4H-carborundum (space group P6_3mc, hexagonal), substitutional lithium on the carbon site (Li_{C}), 4H polytype, quasi-cubic (k) C site, charge -1, Li relaxed off the site, like an interstitial beside a vacancy, no free-carrier scattering, 1e20 defects/cm³
functional: r²SCAN + T-matrix and Boltzmann transport
remark: this method missed its lab check on dopants that give free carriers; the defect's scattering is probably a little low
defect contribution to the mean phonon scattering rate at 2 THz: 0.39 ns⁻¹
defect contribution to the mean phonon scattering rate at 3 THz: 2.1 ns⁻¹
defect contribution to the mean phonon scattering rate at 4 THz: 7.4 ns⁻¹
defect contribution to the mean phonon scattering rate at 6 THz: 79 ns⁻¹
defect contribution to the mean phonon scattering rate at 8 THz: 210 ns⁻¹
defect contribution to the mean phonon scattering rate at 12 THz: 200 ns⁻¹